Q: What does PBE give for orthorhombic ZnSiN2 [Pna21]?
A: The computed band gap is 3.5 eV.